r²SCAN gives SnZn2Ag9 (space group P4/mmm, #123) a states at Fermi level with spin-orbit coupling of 0.23 per eV per atom.
r²SCAN predicts that Sc3AgC (space group R-3c) has a nearest neighbours (Sc–C) of 2.28 Å and a nearest neighbours (Sc–Ag) of 2.83 Å.
r2SCAN+rVV10 predicts that PoCl6F2 (space group P-1, #2) has a mean electron mass of 0.83 m_e.
r²SCAN predicts that Np2H2SeS (space group P-3m1, #164) has a field gradient Vzz (S) of 1.16 ×10²¹ V/m², a field gradient's asymmetry (S) of 0.00, a quadrupole coupling size (S) of 1.94 MHz and a highest NQR line (S) of 0.971 MHz.
r²SCAN predicts that Fe3TaB2 (space group P6/mmm, #191) has a states at the Fermi level of 0.45 per eV per atom.
r2SCAN+U+rVV10 gives Ti2I5Br (space group Amm2, #38) a mean spins with what they induce (Ti) of 1 μB.
r²SCAN predicts that AgHfB (space group P-3m1, #164) has a mean Bader charge (Hf) of 1.40 e, a mean Bader charge (Ag) of -0.45 e and a mean Bader charge (B) of -0.95 e.
r²SCAN gives CaNiPtSi2 (space group I-4m2) an interband ε2 (3 eV) of 11 and an interband ε2 (5 eV) of 6.1.
r2SCAN+U predicts that Li3MnP2O8 (space group C2/c, #15) has an effective density of valence states at 300 K of 1.4e+20 per cm³, a distance to the next valence band of its spin of 0.04 eV and a distance to the valence top of the other spin of 0.63 eV.
r²SCAN predicts that Bi2PtPd5 (space group Pbam, #55) has a nearest neighbours (Pd–Bi) of 2.89 Å and a nearest neighbours (Pd–Pt) of 2.89 Å.
r²SCAN gives SrCa5Zn6 (space group Cmmm) a width of hyperbolic range of 0.00 eV and a mean interband ε2 from 800 to 2500 nm of 15.
r²SCAN predicts that CaY2Au4In (space group R-3m) has an interband ε2 (0.5 eV) of 83, an interband ε2 (0.75 eV) of 66, an interband ε2 (1 eV) of 40, an interband ε2 (1.25 eV) of 36, an interband ε2 (1.5 eV) of 21 and an interband ε2 (2 eV) of 15.
r2SCAN+rVV10 gives AlLiRb2P2 (space group Ibam, #72) a mean Bader basin volume (Rb) of 28.1 Å³, a mean Bader basin volume (Li) of 3.9 Å³, a mean Bader basin volume (Al) of 6.5 Å³ and a mean Bader basin volume (P) of 39.9 Å³.
r²SCAN predicts that AgMgCa2N (space group P4/mmm, #123) has an electrons per atom (filled shells, Ag 4d) of 9.9, a band centre from the Fermi level (filled shells, Ag 4d) of -5.02 eV, an electrons per atom (filled shells, N 2p) of 4.9 and a band centre from the Fermi level (filled shells, N 2p) of -2.73 eV.
r²SCAN gives Ir2RhLa4 (space group C2/m, #12) an absorption of a small sphere in water (400 to 700 nm) of 13 μm²/μm³ and an absorption of a small sphere in water (700 to 1350 nm) of 6.4 μm²/μm³.
r²SCAN predicts that PdRu2La4 (space group Fdd2, #43) has a field gradient Vzz (Ru) of -10.5 ×10²¹ V/m², a field gradient's asymmetry (Ru) of 0.29, a quadrupole coupling size (Ru) of 117 MHz, a highest NQR line (Ru) of 34.6 MHz, a field gradient Vzz (Pd) of -6.50 ×10²¹ V/m² and a field gradient's asymmetry (Pd) of 0.71.
r²SCAN predicts that Pd2LiK3O6 (space group C2/m, #12) has a nearest neighbours (Pd–O) of 2.04 Å, a nearest neighbours (Li–O) of 2.14 Å and a nearest neighbours (K–O) of 2.58 Å.
r²SCAN gives In2NiMg (space group Cmcm, #63) an electrons per atom (filled shells, Ni 3d) of 9.0, a band centre from the Fermi level (filled shells, Ni 3d) of -1.70 eV, an electrons per atom (filled shells, In 5s) of 1.2, a band centre from the Fermi level (filled shells, In 5s) of -5.92 eV, an electrons per atom (filled shells, In 5p) of 2.6 and a band centre from the Fermi level (filled shells, In 5p) of -3.34 eV.
r2SCAN+rVV10 gives C17H17I2N2P (space group P-1, #2) an energy above hull of 229 meV/atom, a cohesive energy of 4.79 eV/atom, a density of 1.99 g/cm³ and a formation energy with spin-orbit coupling of 0.002 eV/atom.
r²SCAN predicts that ZnY4S2 (space group Cmcm, #63) has an interband ε2 (0.5 eV) of 38, an interband ε2 (0.75 eV) of 33, an interband ε2 (1 eV) of 22, an interband ε2 (1.25 eV) of 16, an interband ε2 (1.5 eV) of 14 and an interband ε2 (2 eV) of 9.8.
r2SCAN shifted to the HSE06 gap predicts that AgPdSbO4 (space group Imma) has a refractive index at 589 nm (along a) of 2.42, a refractive index at 589 nm (along b) of 2.40 and a refractive index at 589 nm (along c) of 2.36.
r2SCAN+rVV10 predicts that Hg3Ta2SO4F10 (space group Fdd2, #43) has a bulk over shear modulus of 2.86, a longitudinal sound speed of 2.55 km/s, a transverse sound speed of 1.25 km/s, a mean sound speed of 1.40 km/s, a Debye temperature of 167 K and a minimum lattice thermal conductivity of 0.45 W/(m K).
r²SCAN predicts that Ag2PdMg (space group P4/mmm, #123) has a plasma frequency of 6.30 eV, a rms Fermi velocity of 10.5 ×10⁵ m/s, a resistivity times mean free path of 14.2 ×10⁻¹⁶ Ω m², a lowest plasma frequency of 5.13 eV, a highest plasma frequency of 6.81 eV and a resistivity times mean free path along best axis of 12.7 ×10⁻¹⁶ Ω m².
r2SCAN+rVV10 gives La3In5S12 (space group Ia-3d) a volume of 25.0 Å³/atom.